Compound; Symmetry; Theory; Result
Sn4Pb; I4/m; PET-OMat-S (machine-learned potential); "elastic modulus C44 7.09 GPa; ν (Hill average) 0.439; longitudinal wave speed cL in a polycrystal 2.465 km/s; polycrystalline transverse sound velocity 0.813 km/s; elastic-constant Debye temperature TD 89.68 K"
ordered Mg0.25Cd0.75S0.5Se0.5; R3m; MACE-MPA-0 (machine-learned potential); "elastic modulus C44 27.71 GPa; ν (Hill average) 0.304; longitudinal wave speed cL in a polycrystal 4.276 km/s; polycrystalline transverse sound velocity 2.268 km/s; elastic-constant Debye temperature TD 271.1 K"
CsInTe2; I-4m2; MACE-MPA-0 (machine-learned potential); "elastic modulus C44 10.47 GPa; ν (Hill average) 0.286; longitudinal wave speed cL in a polycrystal 2.518 km/s; polycrystalline transverse sound velocity 1.377 km/s; elastic-constant Debye temperature TD 131.8 K"
ordered Cd0.2Hg0.4Zn0.4Te; I-4m2; MACE-MPA-0 (machine-learned potential); "elastic modulus C44 21.57 GPa; ν (Hill average) 0.322; longitudinal wave speed cL in a polycrystal 3.061 km/s; polycrystalline transverse sound velocity 1.569 km/s; elastic-constant Debye temperature TD 161.7 K"
Ru3Ni; P-6m2; PET-OMat-S (machine-learned potential); "elastic modulus C44 112.9 GPa; ν (Hill average) 0.278; longitudinal wave speed cL in a polycrystal 6.253 km/s; polycrystalline transverse sound velocity 3.469 km/s; elastic-constant Debye temperature TD 487.1 K"
Ga4AlBSb6; P3m1; DFT (PBEsol); "elastic modulus C44 29.41 GPa; ν (Hill average) 0.259; empirical-model Hv 4.916 GPa; longitudinal wave speed cL in a polycrystal 4.303 km/s; polycrystalline transverse sound velocity 2.454 km/s; elastic-constant Debye temperature TD 271.3 K"
FeAu3; I4/mmm; EAM (force field); "elastic modulus C44 65.35 GPa; ν (Hill average) 0.386; longitudinal wave speed cL in a polycrystal 3.729 km/s; polycrystalline transverse sound velocity 1.608 km/s; elastic-constant Debye temperature TD 216.9 K"
ordered AlAs0.2Sb0.8; I-4m2; PET-OMAD-S (machine-learned potential); "elastic modulus C44 38.45 GPa; ν (Hill average) 0.269; empirical-model Hv 4.470 GPa; longitudinal wave speed cL in a polycrystal 4.743 km/s; polycrystalline transverse sound velocity 2.667 km/s; elastic-constant Debye temperature TD 291.6 K"
ScAgSn2; P4/mmm; PET-OMAD-S (machine-learned potential); "elastic modulus C44 26.30 GPa; ν (Hill average) 0.340; longitudinal wave speed cL in a polycrystal 3.833 km/s; polycrystalline transverse sound velocity 1.885 km/s; elastic-constant Debye temperature TD 229.2 K"
BaPt; R-3m; DFT (PBEsol); "elastic modulus C44 2.11 GPa; basal-plane Drude plasma energy ħω_p 1.708 eV; direction-averaged resistivity scaling figure of merit (ρ0λ) 43.32 10⁻¹⁶ Ω m²; basal-plane ρλ 50.35 10⁻¹⁶ Ω m²; ρλ along the c-axis 33.87 10⁻¹⁶ Ω m²; ν (Hill average) 0.366"
In7P4As3; R3m; DFT (PBEsol); "elastic modulus C44 25.77 GPa; ν (Hill average) 0.294; empirical-model Hv 4.429 GPa; longitudinal wave speed cL in a polycrystal 4.417 km/s; polycrystalline transverse sound velocity 2.387 km/s; elastic-constant Debye temperature TD 265.9 K"
RbMgScCl6; P312; PET-OMAD-S (machine-learned potential); "elastic modulus C44 6.82 GPa; ν (Hill average) 0.306; longitudinal wave speed cL in a polycrystal 3.539 km/s; polycrystalline transverse sound velocity 1.870 km/s; elastic-constant Debye temperature TD 202.1 K"
SnCSi6; P-42m; DFT (PBEsol); "elastic modulus C44 49.33 GPa; ν (Hill average) 0.297; empirical-model Hv 6.812 GPa; longitudinal wave speed cL in a polycrystal 6.831 km/s; polycrystalline transverse sound velocity 3.670 km/s; elastic-constant Debye temperature TD 460.9 K"
TiRuRhAl; P4mm; PET-OMAD-S (machine-learned potential); "elastic modulus C44 97.63 GPa; ν (Hill average) 0.280; longitudinal wave speed cL in a polycrystal 6.345 km/s; polycrystalline transverse sound velocity 3.506 km/s; elastic-constant Debye temperature TD 486.1 K"
MgGa2Se4; R-3m; PET-OMAD-S+D3(BJ) (machine-learned potential); "elastic modulus C44 15.63 GPa; ν (Hill average) 0.296"
TiCr2Mn; F-43m; DFT (PBEsol); "elastic modulus C44 66.39 GPa; ν (Hill average) 0.325; longitudinal wave speed cL in a polycrystal 7.054 km/s; polycrystalline transverse sound velocity 3.590 km/s; elastic-constant Debye temperature TD 525.8 K"
TiNb2N3; P6_3mc; PET-OMAD-S (machine-learned potential); "elastic modulus C44 50.01 GPa; ν (Hill average) 0.406; longitudinal wave speed cL in a polycrystal 6.783 km/s; polycrystalline transverse sound velocity 2.695 km/s; elastic-constant Debye temperature TD 391.0 K"
Ti3N; R-3c; GFN1-xTB (tight binding); "elastic modulus C44 68.74 GPa; ν (Hill average) 0.339; longitudinal wave speed cL in a polycrystal 7.565 km/s; polycrystalline transverse sound velocity 3.737 km/s; elastic-constant Debye temperature TD 522.1 K"
Ga4BP5; I-4m2; GFN1-xTB (tight binding); "elastic modulus C44 50.40 GPa; ν (Hill average) 0.277; empirical-model Hv 6.403 GPa; longitudinal wave speed cL in a polycrystal 6.152 km/s; polycrystalline transverse sound velocity 3.416 km/s; elastic-constant Debye temperature TD 415.1 K"
Zr6AlN; R-3; MACE-MPA-0 (machine-learned potential); "elastic modulus C44 33.58 GPa; ν (Hill average) 0.355; longitudinal wave speed cL in a polycrystal 4.856 km/s; polycrystalline transverse sound velocity 2.299 km/s; elastic-constant Debye temperature TD 285.4 K"
CuGaSn2O6; R3; SevenNet-l3i5 (machine-learned potential); "elastic modulus C44 31.51 GPa; ν (Hill average) 0.342; longitudinal wave speed cL in a polycrystal 5.452 km/s; polycrystalline transverse sound velocity 2.675 km/s; elastic-constant Debye temperature TD 392.8 K"
Sr3PCl3; Pm-3m; DFT (PBEsol); "elastic modulus C44 16.15 GPa; ν (Hill average) 0.239; longitudinal wave speed cL in a polycrystal 4.675 km/s; polycrystalline transverse sound velocity 2.739 km/s; elastic-constant Debye temperature TD 290.2 K"
Co3Cu; P4/mmm; SevenNet-l3i5 (machine-learned potential); "elastic modulus C44 107.8 GPa; ν (Hill average) 0.332; longitudinal wave speed cL in a polycrystal 5.125 km/s; polycrystalline transverse sound velocity 2.572 km/s; elastic-constant Debye temperature TD 385.5 K"
CaNi2Zn2; I4/mmm; PET-OMat-S (machine-learned potential); "elastic modulus C44 34.30 GPa; ν (Hill average) 0.354; longitudinal wave speed cL in a polycrystal 4.479 km/s; polycrystalline transverse sound velocity 2.130 km/s; elastic-constant Debye temperature TD 279.4 K"
ordered Ta0.5Nb0.5W0.5Mo0.5; P4mm; SevenNet-0 (machine-learned potential); "elastic modulus C44 33.33 GPa; ν (Hill average) 0.424; longitudinal wave speed cL in a polycrystal 4.628 km/s; polycrystalline transverse sound velocity 1.685 km/s; elastic-constant Debye temperature TD 221.4 K"
Ga7NP3Bi3; R3m; PET-OMat-S (machine-learned potential); "elastic modulus C44 18.29 GPa; ν (Hill average) 0.373; longitudinal wave speed cL in a polycrystal 3.300 km/s; polycrystalline transverse sound velocity 1.485 km/s; elastic-constant Debye temperature TD 171.7 K"
MgGaAl; I4mm; PET-MAD-S 1.6 (machine-learned potential); "elastic modulus C44 14.87 GPa; ν (Hill average) 0.367; longitudinal wave speed cL in a polycrystal 4.526 km/s; polycrystalline transverse sound velocity 2.072 km/s; elastic-constant Debye temperature TD 265.4 K"
Be2Zn5S5Te2; R3m; PET-OMat-S (machine-learned potential); "elastic modulus C44 22.87 GPa; ν (Hill average) 0.309; longitudinal wave speed cL in a polycrystal 4.753 km/s; polycrystalline transverse sound velocity 2.501 km/s; elastic-constant Debye temperature TD 301.7 K"
ordered Ta0.5Nb1.5CN; P3m1; SevenNet-0 (machine-learned potential); "elastic modulus C44 92.65 GPa; ν (Hill average) 0.305; longitudinal wave speed cL in a polycrystal 6.824 km/s; polycrystalline transverse sound velocity 3.616 km/s; elastic-constant Debye temperature TD 533.7 K"
SrLaAgAl; F-43m; DFT (PBEsol); "elastic modulus C44 30.48 GPa; Drude ħω_p (rms average over x, y and z) 3.883 eV; ν (Hill average) 0.304; longitudinal wave speed cL in a polycrystal 3.634 km/s; polycrystalline transverse sound velocity 1.927 km/s; elastic-constant Debye temperature TD 211.9 K"
CsLaMo2O8; P-3m1; MACE-MPA-0 (machine-learned potential); "elastic modulus C44 15.29 GPa; ν (Hill average) 0.248; longitudinal wave speed cL in a polycrystal 3.428 km/s; polycrystalline transverse sound velocity 1.984 km/s; elastic-constant Debye temperature TD 226.0 K"
K2AgOI; P4/mmm; SevenNet-l3i5 (machine-learned potential); "elastic modulus C44 11.17 GPa; ν (Hill average) 0.266; longitudinal wave speed cL in a polycrystal 3.160 km/s; polycrystalline transverse sound velocity 1.784 km/s; elastic-constant Debye temperature TD 194.3 K"